## amorphous InGaZnO4, O atom (bonded to 2 In, 1 Ga and 1 Zn; 3.83 Å from the defect) at interstitial H (charge -1; as a hydroxyl; nearest metals Zn at 2.3 Å, Ga at 2.3 Å, Ga at 2.5 Å, Ga at 2.6 Å and Zn at 2.9 Å)
DFT-r2SCAN results
remark: not checked against measurements; a learned potential made the glass; it may ionize in a larger cell; metals trap two of the electrons, and in HSE06 such forms are almost never as stable as charge +1; without the cell's charged background, about 0.2 eV higher per unit of positive charge; with the core hole its sign may differ
initial-state O 1s binding-energy shift (relative to its element's mean in the defect-free film): -0.26 eV
initial-state O 1s binding-energy shift (relative to the same atom without the defect): 0.05 eV